Ca2MnBiO6 (space group C2/m), -2.4% uniaxial strain along [010] | r2SCAN meta-GGA | largest O–ligand distance in the first coordination shell: 1.953 Å | mean transverse normal strain: 0.625 %
hanawaltite (Hg<sub>7</sub>O<sub>3</sub>Cl<sub>2</sub>), -1% (001) biaxial strain | HSE06 hybrid DFT | largest O–ligand distance in the first coordination shell: 2.349 Å | out-of-plane strain normal to (001): 1.642 %
C<sub>20</sub>H<sub>20</sub>F<sub>6</sub>O<sub>4</sub>PS<sub>12</sub> (space group P-1, No. 2), P = 1.5 GPa | r²SCAN+D3(BJ) | largest O–ligand distance in the first coordination shell: 1.439 Å | relative change in volume ΔV/V<sub>0</sub>: -8.001 %
copper oxide Cu<sub>2</sub>O (space group Imma, No. 74), +1% (010) biaxial strain | r2SCAN meta-GGA | largest O–ligand distance in the first coordination shell: 1.864 Å | out-of-plane strain normal to (010): -0.266 %
Ba<sub>2</sub>HfOS<sub>3</sub> (space group Immm, No. 71), +1% (001) biaxial strain | HSE06 hybrid DFT | largest O–ligand distance in the first coordination shell: 2.078 Å | out-of-plane strain normal to (001): -0.513 %
MnGa<sub>2</sub>SbO<sub>8</sub> (space group Cmmm, No. 65), P = 5 GPa | r2SCAN meta-GGA | largest O–ligand distance in the first coordination shell: 1.995 Å | relative change in volume ΔV/V<sub>0</sub>: -2.243 %
M'-LuTaO<sub>4</sub> (space group P2/c, No. 13), -0.75% (010) biaxial strain | r2SCAN meta-GGA | largest O–ligand distance in the first coordination shell: 1.977 Å | out-of-plane strain normal to (010): 0.882 %
C<sub>4</sub>H<sub>4</sub>O<sub>2</sub> (space group P2<sub>1</sub>, No. 4), P = 2 GPa | HSE06+D3 | largest O–ligand distance in the first coordination shell: 1.229 Å | relative change in volume ΔV/V<sub>0</sub>: -12.17 %
C15H26O3S (space group P1), at 0.5 GPa | rVV10 | largest O–ligand distance in the first coordination shell: 1.552 Å | relative change in volume ΔV/V<sub>0</sub>: -3.240 %
γ-TeO<sub>2</sub>, uniaxial strain ε = +2% along [001] | HSE06 hybrid DFT | largest O–ligand distance in the first coordination shell: 2.073 Å | mean transverse normal strain: -0.379 %
TiCr2NbO8 (space group C222), at 1.5 GPa | r2SCAN meta-GGA | largest O–ligand distance in the first coordination shell: 2.003 Å | relative change in volume ΔV/V<sub>0</sub>: -0.777 %
tin zirconium oxide SnZrO<sub>3</sub> (space group Amm2, No. 38), -0.5% (010) biaxial strain | HSE06 hybrid DFT | largest O–ligand distance in the first coordination shell: 2.263 Å | out-of-plane strain normal to (010): 0.397 %
HfSi<sub>2</sub>O<sub>6</sub> (space group C222, No. 21) | r2SCAN meta-GGA | largest O–ligand distance in the first coordination shell: 1.617 Å
HfSnO4 (space group Pmn21), +1% uniaxial strain along [001] | r2SCAN meta-GGA | largest O–ligand distance in the first coordination shell: 2.090 Å | mean transverse normal strain: -0.367 %
Mg<sub>3</sub>SnSi<sub>2</sub>O<sub>8</sub> (space group C2/m, No. 12), -1% (100) biaxial strain | HSE06 hybrid DFT | largest O–ligand distance in the first coordination shell: 1.659 Å | out-of-plane strain normal to (100): 1.460 %
thortveitite-type Mg2As2O7 (space group C2/m), +2% uniaxial strain along [010] | r2SCAN meta-GGA | largest O–ligand distance in the first coordination shell: 1.714 Å | mean transverse normal strain: -0.640 %
InNbO4 (space group P2/c), +1% biaxial strain in the (001) plane | HSE06 hybrid DFT | largest O–ligand distance in the first coordination shell: 2.156 Å | out-of-plane strain normal to (001): -0.885 %
C<sub>7</sub>H<sub>5</sub>Br<sub>2</sub>NO<sub>2</sub> (space group P-1, No. 2), P = 3 GPa | r²SCAN+D3(BJ) | largest O–ligand distance in the first coordination shell: 1.004 Å | relative change in volume ΔV/V<sub>0</sub>: -13.60 %
Cs4PtO4 (space group C2/m), +1.5% biaxial strain in the (001) plane | r2SCAN meta-GGA | largest O–ligand distance in the first coordination shell: 1.950 Å | out-of-plane strain normal to (001): -0.917 %
Pb3GeO8 (space group P2), -3% biaxial strain in the (001) plane | r2SCAN meta-GGA | largest O–ligand distance in the first coordination shell: 2.190 Å | out-of-plane strain normal to (001): 2.921 %
ε-Bi<sub>2</sub>O<sub>3</sub> (space group Pccn, No. 56), -2.4% (001) biaxial strain | r2SCAN meta-GGA | largest O–ligand distance in the first coordination shell: 2.658 Å | out-of-plane strain normal to (001): 0.814 %
K<sub>2</sub>CuC<sub>2</sub>O<sub>6</sub> (space group Fdd2, No. 43), P = 9 GPa | r2SCAN meta-GGA | largest O–ligand distance in the first coordination shell: 1.305 Å | relative change in volume ΔV/V<sub>0</sub>: -16.95 %
tungsten chromium oxide W<sub>3</sub>CrO<sub>12</sub> (space group Cm, No. 8), P = 10 GPa | r2SCAN meta-GGA | largest O–ligand distance in the first coordination shell: 2.050 Å | relative change in volume ΔV/V<sub>0</sub>: -5.538 %
niobium molybdenum oxide Nb<sub>2</sub>MoO<sub>8</sub> (space group Cmm2, No. 35), +3% (001) biaxial strain | HSE06 hybrid DFT | largest O–ligand distance in the first coordination shell: 2.283 Å | out-of-plane strain normal to (001): -1.163 %
CH7F5N6O2S (space group P-1) | r²SCAN+D3(BJ) | largest O–ligand distance in the first coordination shell: 1.257 Å
strontium vanadium oxide SrV<sub>10</sub>O<sub>15</sub> (space group Cmce, No. 64), uniaxial strain ε = +3% along [010] | DFT (PBEsol) | largest O–ligand distance in the first coordination shell: 2.188 Å | mean transverse normal strain: -1.218 %
orthorhombic perovskite ScVO<sub>3</sub>, uniaxial strain ε = -0.5% along [010] | HSE06 hybrid DFT | largest O–ligand distance in the first coordination shell: 2.404 Å
HfWO5 (space group C2/m), -0.5% uniaxial strain along [001] | r2SCAN meta-GGA | largest O–ligand distance in the first coordination shell: 2.248 Å | mean transverse normal strain: 0.192 %
hafnium oxide HfO<sub>3</sub> (space group Cmcm, No. 63), +0.5% (010) biaxial strain | r²SCAN+D3(BJ) | largest O–ligand distance in the first coordination shell: 2.182 Å | out-of-plane strain normal to (010): -0.419 %
C<sub>13</sub>H<sub>10</sub>N<sub>4</sub>O<sub>5</sub> (space group C2, No. 5), P = 1.5 GPa | r²SCAN+D3(BJ) | largest O–ligand distance in the first coordination shell: 1.234 Å | relative change in volume ΔV/V<sub>0</sub>: -6.987 %
C<sub>5</sub>FeO<sub>5</sub> (space group C2/c, No. 15), P = 6 GPa | r²SCAN+D3(BJ) | largest O–ligand distance in the first coordination shell: 1.143 Å | relative change in volume ΔV/V<sub>0</sub>: -20.84 %
C<sub>2</sub>H<sub>6</sub>N<sub>10</sub>O<sub>2</sub> (space group P-1, No. 2), +2% (001) biaxial strain | HSE06+D3 | largest O–ligand distance in the first coordination shell: 1.303 Å | out-of-plane strain normal to (001): -0.810 %